{"formula": "monoclinic HfO2", "case": "magnesium-tantalum pair (Mg_Hf–Ta_Hf)", "xc": "PBE0", "remark": "the host may rearrange around Mg_Hf–Ta_Hf(+1)", "binding energy (positive if they attract) (Mg_Hf(0) + Ta_Hf(+1) → Mg_Hf–Ta_Hf(+1)) [eV]": 0.20}